DFT results

Mg5STe4 (I-4m2) / PBEsol / effective mass of electrons: 0.20 m_0
CuNbAl2 (P4/mmm, #123) / PBEsol / Debye temperature (elastic): 529.7 K
Cd3Se2Te (Pmm2, #25) / M05 / computed Eg^dir: 2.394 eV
Cd2MnI5Cl (Cm, #8), uniaxial ε_[100] = +3%, ε⊥ = 0 / r2SCAN+rVV10 / ⟨dNN⟩: 2.800 Å / shortest Cd–X distance (X in the first shell): 2.770 Å / first-shell Cd bond distance (max.): 3.035 Å
Sc3RuAg2 (P4/mmm, #123) / HSE06 / C33: 121.7 GPa / C44: 43.09 GPa / polycrystalline Poisson's ratio ν (Hill average): 0.306 / aggregate compressional wave velocity VP: 4.851 km/s / vt (polycrystal): 2.563 km/s / Debye temperature (elastic): 320.3 K
InGaPBi (P3m1) / HSE06 / ΔHf: -0.16 eV/atom
AgIn5S8 (P-42m, #111) / PBEsol / hole effective mass mh* harmonically averaged over directions: 1.177 m_0 / G_Hill: 15.26 GPa / polycrystalline Young's modulus (Hill): 39.01 GPa / C11: 45.44 GPa / C12: 31.79 GPa
Be3Zn3S5Se (P3m1), -1% biaxial strain in the (0001) plane / B1WC / computed Eg^dir: 3.200 eV
RbKAuSb (P21/m, #11), cell parameters taken from RbKAuAs / r2SCAN (remark: doubtful) / low-frequency dielectric constant: 10.3
GaAl2As3 (P3m1), -2% biaxial strain in the (10-10) plane / PET-MAD-S 1.6 (machine-learned potential) / strain energy: 7.917 meV/atom / average in-plane normal stress (+ tensile, − compressive): -2.876 GPa
Ti4Ta4CrMo (P-1, #2), (001)-plane biaxial strain: -3.6%, cell clamped out of plane / r2SCAN / density of electronic states g(E) within roughly 0.2 eV on either side of the Fermi level: 1.113 states/eV per atom / strain energy: 54.95 meV/atom / average in-plane normal stress (+ tensile, − compressive): -15.80 GPa
Lu2Se3 (C2/m) / HSE06 (remark: doubtful: it includes the strain energy of another functional's geometry) / ΔHf: -2.07 eV/atom
TiCuPt (P63/mmc, #194) / LDA / mean atomic volume: 14.1 Å^3/atom
Au2ZnSnTe4 (I-4, #82), cell parameters taken from Au2ZnGeTe4 / HSE06 / computed electronic band gap: 0.21 eV
OsSi4P4 (P1, #1), -1.5% axial strain in the [010] direction / r2SCAN+rVV10+SOC / computed Eg^dir: 1.993 eV
ordered Ta0.5Nb0.5Zn (P4/mmm, #123) / r2SCAN / ΔHf: -0.07 eV/atom